First-principles data

ordered PtSe1.5Te0.5 in P3m1, no. 156, +2% uniaxial strain along [1-100], other dimensions held
functional: r²SCAN+rVV10
theoretical band-gap energy: 0.00 eV